Computed values

Mo3C2(10-1) (space group No. 12) | r²SCAN | electron work function: 4.3 eV
Mg3NbN3F (space group No. 160) | r²SCAN | width of the energy window where the principal components of Re ε differ in sign: 0.89 eV | C*: 12 | lightness index L*: 51 | a*: -7 | CIE b*: -10 | lowest plasma energy ħω_p over all polarisations: 0.17 eV